DFT results

- Heusler Co$_{2}$FeGe in Fm$\bar{3}$m: r2SCAN misfit strain ε on Ni(111) (optimal simple match with symmetry preserved) 5.6 %